Calculated properties

An O atom (bonded to 1 Ga and 2 Zn; 3.12 Å from the defect) at interstitial H (charge -1; as H on metal; nearest metals Ga at 1.8 Å, Zn at 1.8 Å, Zn at 2.0 Å, Ga at 2.7 Å and In at 3.5 Å) in InGaZnO4 quenched into the amorphous state at 270 K ps⁻¹ was studied in LAK on r²SCAN geometries (remark: such values missed their lab check; a learned potential made the glass; usually not the lowest form at this charge), where its oxygen-17 quadrupolar coupling C_Q equals 5.02 MHz.